| Formula | Symmetry | Method | Remark | Highest zone-center phonon [cm⁻¹] |
|---|---|---|---|---|
| In₃AlGa₂N₃Sb₃ | P31m | PBEsol | without LO-TO splitting | 682 |